First-principles data

HSE06 predicts that a native niobium interstitial in monoclinic LaNbO<sub>4</sub> has a transition level above valence band (+5/+4) of 2.34 eV, a transition level below conduction band (+5/+4) of 3.03 eV, a transition level above valence band (+4/+3) of 2.66 eV, a transition level below conduction band (+4/+3) of 2.71 eV, a transition level above valence band (+3/+2) of 3.27 eV and a transition level below conduction band (+3/+2) of 2.10 eV.
r2SCAN+rVV10 with HSE06 band edges predicts that interstitial H in K2Te3 (Pnma) has a transition level above valence band (+1/-1) of 0.68 eV and a transition level below conduction band (+1/-1) of 0.59 eV.